| Formula | Symmetry | Case | Functional | Remark | Result |
|---|---|---|---|---|---|
| β-silicon nitride | - | Ag interstitial defect, net spin 0 μB at charge +1 and 1 μB at charge 0 | DD-r2SCAN | such values missed their lab check | luminescence band width at 0 K for capture of an electron by the defect with charge +1 0.59 eV; PL FWHM (0 K, hole capture, initial charge 0) 0.62 eV |
| aqueous cleavage of the Si-N bond of Si(NHSiH3)2(OH)-NHSiH3 (a cluster model of silicon nitride) by NH2OH (by its O) | - | 3 further explicit waters, etchant at 1 mol/L, associative path | LC-ωPBE-D3(BJ)/SMD//B3LYP-D4 | this method missed its lab check | Gibbs free energy of the reactant complex relative to the separated reactants at 25 °C 17.3 kJ/mol; Gibbs free energy of the first transition state (Si-O bond formation) relative to the separated reactants at 25 °C 58.1 kJ/mol; free energy of intermediate 1 (adduct) at 25 °C with respect to the separated reactants 52.5 kJ/mol; TS2 free energy referenced to the free reactants (H-transfer step, T = 25 °C) 59.4 kJ/mol; relative Gibbs energy of the adduct INT2 (25 °C, separated reactants as zero) 33.1 kJ/mol; G(INT3, adduct) − G(separated reactants) at 25 °C 31.5 kJ/mol |
| Te on S's site in free-standing monolayer 2H-WS2 | - | - | rev-vdW-DF2 | a lower bound, as the guest's own compounds aren't counted; not checked against measurements | defect formation energy in the neutral charge state, W-rich limit, elemental solid Te reference 0.10 eV; defect formation energy in the neutral charge state, S-rich limit, elemental solid Te reference 1.34 eV |
| amorphous InGaZnO4 of low density (4.75 g/cm³) | - | O atom (bonded to 2 In and 1 Ga; 3.40 Å from the defect) at interstitial H (charge -1; as H on metal; nearest metals Ga at 1.5 Å, Ga at 3.6 Å, Ga at 3.6 Å and Zn at 3.9 Å) | LAK on r2SCAN geometries | such values missed their lab check; a learned potential made the glass; usually not the lowest form at this charge; the sign means little, as η is near 1 | C_Q (e²qQ/h) of ¹⁷O 3.91 MHz |
| Si(100)-(2×1), with one H on each dimer atom | - | reaction Si-H* + HfCp2Cl2 → Si-Hf(C5H5)Cl2* + CpH (HfCp2Cl2 = dichlorobis(cyclopentadienyl)hafnium), 1.18 nm² cell | r2SCAN+rVV10 | not checked against measurements | ΔE_r for forming the adsorbed products from the non-interacting reactants 0.87 eV; net reaction energy with reactants and products at infinite separation 0.96 eV; energy required to desorb the gaseous product 0.08 eV |
| amorphous indium gallium zinc oxide with an atomic ratio of In:Ga:Zn = 5:1:3 | - | Zn atom (bonded to 4 O; 3.75 Å from the defect) at an O vacancy holding one H (charge +1; as H on metal; the missing O was bonded to 2 In and 1 Zn; nearest metals In at 2.1 Å, In at 2.1 Å, Zn at 2.2 Å, In at 3.2 Å and Zn at 3.2 Å) | DFT-r2SCAN | not checked against measurements; a learned potential made the glass; without the cell's charged background, about 0.2 eV higher per unit of positive charge; with the core hole its sign may differ | ΔE_B(Zn 1s, initial state) with respect to the pristine-film Zn average -0.30 eV; change in the atom's initial-state Zn 1s binding energy on introducing the defect 0.03 eV |
| α-cristobalite SiO₂(101) with a single-silanol density of 4.9 × 10^14 cm⁻² | - | etch step (*NH)3SiF + H(g) → (*NH)2SiF• + *NH2 (H• breaking the Si-N back bond, from the N side; NH in place of three of the site's O neighbours), 1.63 nm² cell | r2SCAN+rVV10 | not checked against measurements | energy of adsorption before the reaction step (negative if bound) -0.07 eV; reaction energy relative to the separated reactants 0.20 eV |
| SiBr2 adsorbed on Si-terminated NbSi2(10-12) | - | - | r2SCAN+rVV10//rev-vdW-DF2 | the same calculation in rev-vdW-DF2 missed its lab check | surface binding energy of the adsorbate, E_b (negative if bound) -2.38 eV; energy of formation from HBr(g), SiH₄(g) and H₂(g) -2.32 eV |
| gaseous ReF2⁺ | - | quintet, cation of: rhenium difluoride | ωB97X-D3(BJ) | - | zero-point energy 0.107 eV |
| adsorbed AlHCl₂ on the Al-terminated γ-TiAl(110) surface | - | - | RPBE//rev-vdW-DF2 | the same calculation in rev-vdW-DF2 missed its lab check | surface binding energy of the adsorbate, E_b (negative if bound) -1.34 eV; E_form (ref. Al(s), HCl(g), H₂(g)) -2.96 eV |
| N–Si bond cleavage in SiN* to form N* and Si* on Ni-terminated δ-Ni₂Si(100) (axis convention b < a < c) | - | - | optB88-vdW//rev-vdW-DF2 | the same calculation in rev-vdW-DF2 missed its lab check | forward activation barrier from the adsorbed reactant 1.03 eV |
| bixbyite In2O3 | Ia-3 | S on O's site, net spin 1 μB at charge +1 and 0 μB at charge 0 | DFT-r2SCAN | one charge is never the lowest (negative U); such values missed their lab check | effective phonon energy at charge +1, +1/0 configuration coordinate 22 meV; reorganisation energy λ for q = 0, starting at the q = +1 equilibrium geometry 1.01 eV; Huang–Rhys factor in charge state 0, starting from the geometry of charge state +1 31; effective phonon energy at charge 0, +1/0 configuration coordinate 29 meV |
| amorphous Al₂O₃ with 7.2 OH/nm² | - | reaction CH3O3S* + H2 → MeSO3H + H* at a full inhibitor layer of methanesulfonic acid (bound by MeSO3H + OH* → CH3SO3* + H2O; 3.6 per nm²), 1.11 nm² cell | HSE06-D3(BJ)//r2SCAN+rVV10 | r2SCAN+rVV10 missed its lab check on layers' densities and losses; one patch of a glass that a learned potential made; the reference surface relaxed to a lower form; the slab has a lower form | ΔE_r for forming the adsorbed products from the non-interacting reactants 1.41 eV; net reaction energy with reactants and products at infinite separation 2.75 eV; energy required to desorb the gaseous product 1.33 eV |
| surface step MoO₂(CH₃)Cl* + H* → MoO₂Cl* + CH₄* on the (321) face of molybdenum | - | - | r2SCAN+rVV10//rev-vdW-DF2 | the same calculation in rev-vdW-DF2 missed its lab check; the saddle is only one stage's, and another may be higher; DFT didn't follow the whole path | energy barrier measured from the isolated adsorbed reactants 1.40 eV |
| amorphous indium gallium zinc oxide with an atomic ratio of In:Ga:Zn = 10:1:1 | - | O atom (bonded to 4 In; 3.35 Å from the defect) at an O vacancy holding one H (charge +1; as H on metal; the missing O was bonded to 3 In; nearest metals In at 2.1 Å, In at 2.2 Å, In at 2.3 Å, In at 3.5 Å and In at 3.8 Å) | LAK on r2SCAN geometries | such values missed their lab check; a learned potential made the glass | C_Q (e²qQ/h) of ¹⁷O 2.41 MHz |
| oxygen vacancy in amorphous In–Ga–Zn–O (In:Ga:Zn = 4:1:1) | - | 174-atom sample no. 3 | DD-PBE0 + transition-state theory with r2SCAN prefactors | a learned potential made the glass; not checked against measurements | E_a from an Arrhenius fit of the defect diffusivity over 100–400 °C, charge state +2 1.00 eV; Arrhenius pre-exponential of the diffusivity as log10(D_0 in cm²/s), q = +2, T = 100–400 °C -2.3 |
| clean Ru(0001) | - | reaction [C6H17N2Si]* + CoCp(CO)2 → [C6H17N2Si]Co(C5H5)(CO)* + CO (CoCp(CO)2 = dicarbonyl(cyclopentadienyl)cobalt) at a full inhibitor layer of bis(dimethylamino)dimethylsilane (bound by SiMe2(NMe2)2 → SiC6H17N2* + ½ H2; 1.9 per nm²), 1.57 nm² cell, gas at 10 Pa | transition-state theory on optB88-vdW//r2SCAN+rVV10 | not checked against measurements; its electronic state is in doubt; with estimated vibrations | log10(r_net / s⁻¹) per site at 150 °C, competing reactions neglected -16.1; log10(r_net / s⁻¹) per site at 250 °C, competing reactions neglected -13.4; log10(r_net / s⁻¹) per site at 350 °C, competing reactions neglected -11.5 |
| GaN | P63mc | ordered alloy with In on 1 of 2 Ga sites, wurtzite structure, neutral GaInN2 cell of symmetry P3m1, In fills whole (0001) planes, in tension along [0001], other stresses relaxed | DFT-PBEsol | not checked against measurements; earlier instabilities weren't tested | theoretical tensile strength, taken at the first true-stress peak 29.2 GPa; engineering strain at the peak of the tensile stress–strain curve 15 %; ideal tensile strength change (σ_alloy − σ_host)/σ_host -13.1 % |
| gas-phase reaction CoCp2 + Si(OH)4 → Co(OSi(OH)3)Cp + CpH | - | second reactant: a molecular model of a silanol, in a model with no Si-H; surface modeled: silica | ωB97X-D3(BJ) | - | newly formed Co–O bond distance in product 1 1.81 Å; Mayer bond order between the newly bonded Co and O atoms in the first product 0.83; Hirshfeld atomic charge of cobalt in product 1 0.42 e; r_H–C (new bond in product 2) 1.11 Å; Mayer bond order of the new H-C bond in the second product 0.92 |
| gaseous Ga(OAc)2 | - | name: bis(acetato)gallium | binary-encounter-Bethe (BEB) theory on Hartree-Fock orbitals with an ωB97M-V threshold | not checked against measurements | maximum total electron ionization cross section σ_max 15.8 Å²; electron energy at the ionization cross section maximum 92 eV |
| clean GaAs(001)-(2×4)β2 | - | reaction AsH3(g) → AsH2* + H* (dissociative adsorption; AsH2 goes to the Ga atom and H to the As atom) at a threefold atom at the trench's edge and the dimer atom that it bears (bare Ga and bare As), 2.55 nm² cell | RPBE//r2SCAN+rVV10 | not checked against measurements | energy of adsorption before reaction, with negative values for bound states -0.04 eV; reaction energy from separated reactants to product -0.29 eV |
| gas-phase oxidative addition Rh(MeCp) + NH3 → RhH(MeCp)(NH2) | - | - | r2SCAN-D4//ωB97X-D3(BJ) | the same calculation in ωB97M-V missed its lab check on activation energies | enthalpy barrier at 298 K with respect to the free reactants on the singlet potential energy surface -19.3 kJ/mol |
| the reaction TaF* + H* → Ta* + HF* on Si-terminated TaSi2(10-12) | - | - | harmonic transition-state theory on optB88-vdW//rev-vdW-DF2 | the same calculation in rev-vdW-DF2 missed its lab check on barriers; only an estimate, as no saddle converged | log10 of the forward rate coefficient in s⁻¹ per surface site at 200 °C, for unit coverages of the reactants -14.8; log10 of the forward rate coefficient in s⁻¹ per surface site at 300 °C, for unit coverages of the reactants -9.5; log10 of the forward rate coefficient in s⁻¹ per surface site at 400 °C, for unit coverages of the reactants -5.8 |
| amorphous indium gallium zinc oxide with an atomic ratio of In:Ga:Zn = 2:2:1 | - | Ga atom (bonded to 5 O; 2.38 Å from the defect) at interstitial H (charge -1; as a hydroxyl; nearest metals Ga at 2.4 Å, Zn at 2.6 Å, Zn at 2.6 Å, In at 2.8 Å and Ga at 2.9 Å) | DFT-r2SCAN | not checked against measurements; a learned potential made the glass; it may ionize in a larger cell; metals trap two of the electrons, and in HSE06 such forms are almost never as stable as charge +1; without the cell's charged background, about 0.2 eV higher per unit of positive charge; with the core hole its sign may differ | ΔE_B(Ga 1s, initial state) with respect to the pristine-film Ga average 0.28 eV; change in the atom's initial-state Ga 1s binding energy on introducing the defect 0.12 eV |